Calculated properties

| formula | space group | method | remark | electron effective mass [electron masses] |
|---|---|---|---|---|
| CuAlSTe | I2₁2₁2₁, #24 | vdW-DF2 | - | 0.14 |
| SrBaSi | P4₂/mmc, #131 | TASK | doubtful | 0.71 |
| BaSiF₆ | R3̄, #148 | GGA-PBEsol | - | 0.52 |
| Ba2LiAgP2 | C2/m | r²SCAN | doubtful | 0.41 |
| Na₂HfBrI₅ | I4mm, #107 | GGA-PBEsol | doubtful | 0.93 |
| ordered Rb₂S₀.₅Se₀.₅ | R3̄m, #166 | rVV10 | - | 0.30 |
| BaCdLa₂O₅ | Immm, #71 | r²SCAN | - | 0.82 |
| ordered RhBiSe₀.₇₅S₀.₂₅ | R3, #146 | TASK | - | 0.38 |
| Cs3Bi3Te2SSe3 | Cm | r2SCAN+rVV10 | - | 0.20 |
| ordered Rb₀.₅Na₀.₅Br | R3̄m, #166 | GGA-PBEsol | - | 0.34 |
| La₂AgAuO₆ | Pm, #6 | vdW-DF3-opt2 | doubtful | 3.25 |
| Hg2Pb5S4Se3 | R3m | HISS | - | 0.20 |
| ordered Cd₀.₈Mg₀.₂S₀.₈Te₀.₂ | I4̄m2, #119 | AM05+U | - | 0.12 |
| SrBePH | P3m1, #156 | DFT-LDA | - | 0.87 |
| Cs2I5Cl | R-3m | GGA-PBEsol | - | 1.90 |
| Cu₂O₃ | Fdd2, #43 | r²SCAN | - | 1.14 |